DFT results

## In4Te2SeS (space group Cm)
PET-MAD-S 1.6+D3(BJ) (machine-learned potential) results
bulk modulus: 28 GPa

## orthorhombic FePtNi2 (space group Pmmm)
LDA results
bulk modulus: 248 GPa

## cubic SnSi (space group F-43m)
PBE results
bulk modulus: 55 GPa

## rhombohedral Zn4SnGeSi2O12 (space group R3)
rigid-ion Morse (force field) results
bulk modulus: 146 GPa

## rhombohedral Ge4SnSiN8 (space group R3m)
PET-OMat-S (machine-learned potential) results
bulk modulus: 209 GPa

## triclinic Cd3Zn2S3TeSe (space group P1)
PET-OMAD-S (machine-learned potential) results
bulk modulus: 58 GPa

## Au4Al5Ga3 (space group P-43m)
PBE results
bulk modulus: 95 GPa

## monoclinic Al3P2As (space group Cm)
GFN1-xTB (tight binding) results
bulk modulus: 69 GPa

## monoclinic In2AlPAs2 (space group Cm)
PBE results
bulk modulus: 58 GPa

## vacancy-ordered double perovskite Rb2SnCl6 (space group Fm-3m)
r2SCAN results
bulk modulus: 14 GPa

## rhombohedral GdY2Fe9 (space group R3m)
SevenNet-0 (machine-learned potential) results
bulk modulus: 89 GPa

## monoclinic Si8GeCSn6 (space group Cm)
PET-MAD-S 1.6 (machine-learned potential) results
bulk modulus: 68 GPa

## orthorhombic HfZrNbN3 (space group Imm2)
PET-OMAD-S (machine-learned potential) results
bulk modulus: 260 GPa

## rhombohedral AgInGe2O6 (space group R-3)
MACE-MPA-0 (machine-learned potential) results
bulk modulus: 75 GPa

## triclinic Mg3ZnCl8 (space group P1)
SevenNet-l3i5 (machine-learned potential) results
bulk modulus: 5 GPa

## wurtzite AlAs
GFN1-xTB (tight binding) results
bulk modulus: 67 GPa
measured: AlAs (zincblende, F-43m): bulk modulus 77 GPa

## trigonal SnSiC2 (space group P3m1)
PET-OMat-S (machine-learned potential) results
bulk modulus: 157 GPa

## monoclinic Sn4HfGe3N8 (space group Pm)
PET-OMat-S (machine-learned potential) results
bulk modulus: 89 GPa

## orthorhombic Ni2GeSi (space group Pmn21)
PBE results
bulk modulus: 148 GPa

## rhombohedral Ge3Si3N8 (space group R3)
MACE-MPA-0+D3(BJ) (machine-learned potential) results
bulk modulus: 224 GPa

## CuAu-ordered AgInSe2 (space group P-4m2)
PBE results
bulk modulus: 45 GPa
measured: AgInSe2 (chalcopyrite, I-42d): bulk modulus 42 GPa

## cubic Cs3AgCl4 (space group Pm-3m)
PBEsol results
bulk modulus: 18 GPa

## monoclinic Rb12IClBr10 (space group C2/m)
PET-MAD-S 1.6 (machine-learned potential) results
bulk modulus: 16 GPa

## rhombohedral ScGa3O6 (space group R3)
SevenNet-0 (machine-learned potential) results
bulk modulus: 190 GPa